DFT results

When Cu$_2$ZrTeSeS in No. 12 is calculated with DFT-r2SCAN (remark: without LO-TO splitting), the ω$_{max}$(Γ) is 373 cm-1.
When LaPS$_4$ in No. 11 is calculated with r2SCAN+rVV10 (remark: without LO-TO splitting), the ω$_{max}$(Γ) is 611 cm-1.
We ran r2SCAN+rVV10 on HgAsP in No. 160 (remark: without LO-TO splitting) and found that its ω$_{max}$(Γ) is 427 cm-1.
We ran DFT-r2SCAN on Mn3Ni20P6 in Fm-3m (remark: without LO-TO splitting) and found that its ω$_{max}$(Γ) is 464 cm-1.
We ran r2SCAN+U on Ag2NiAlF7 in Imma (remark: has imaginary modes; without LO-TO splitting) and found that its ω$_{max}$(Γ) is 618 cm-1.
When SiPN$_3$ in No. 9 is calculated with DFT-r2SCAN (remark: without LO-TO splitting), the ω$_{max}$(Γ) is 1333 cm-1.
When BaSm2CoO5 in Immm is calculated with r2SCAN+U (remark: has imaginary modes; without LO-TO splitting), the ω$_{max}$(Γ) is 741 cm-1.
When the manganese cobalt germanide MnCoGe in No. 156 is calculated with DFT-r2SCAN (remark: without LO-TO splitting), the ω$_{max}$(Γ) is 284 cm-1.
When rhombohedral K$_2$Sn$_2$O$_3$ is calculated with DFT-r2SCAN (remark: has imaginary modes; without LO-TO splitting), the ω$_{max}$(Γ) is 720 cm-1.
When the barium silver niobium sulfide BaAgNbS$_4$ in No. 11 is calculated with r2SCAN+rVV10 (remark: has imaginary modes; without LO-TO splitting), the ω$_{max}$(Γ) is 453 cm-1.
When Ca3BCNCl2 in Pnma is calculated with DFT-r2SCAN (remark: without LO-TO splitting), the ω$_{max}$(Γ) is 1620 cm-1.
We ran DFT-r2SCAN on MoIr$_3$ intermetallic in No. 194 (remark: without LO-TO splitting) and found that its ω$_{max}$(Γ) is 217 cm-1.
We ran DFT-r2SCAN on BiCdS$_2$Cl in No. 62 (remark: without LO-TO splitting) and found that its ω$_{max}$(Γ) is 315 cm-1.
When the rhodium vanadium sulfide RhV$_3$S$_6$ in No. 2 is calculated with r2SCAN+U (remark: without LO-TO splitting), the ω$_{max}$(Γ) is 381 cm-1.
We ran DFT-r2SCAN on the bismuth aluminum fluoride BiAlF$_6$ in No. 148 (remark: without LO-TO splitting) and found that its ω$_{max}$(Γ) is 595 cm-1.
We ran r2SCAN+rVV10 on As$_2$O$_2$Cl$_6$ in No. 14 (remark: without LO-TO splitting) and found that its ω$_{max}$(Γ) is 784 cm-1.